Computed values

Crystal	Symmetry	Method	Remark	Reciprocal of the direction-averaged inverse hole effective mass [m_e]
Mg₂SiSe₄	I4̄2m	r2SCAN+SOC	doubtful	1.268